Simulation summary

gaseous MoBr2(CO)2⁺, doublet, cation of: dibromodicarbonylmolybdenum by ωB97X-D3(BJ) → C-Mo-C bond angle 96 deg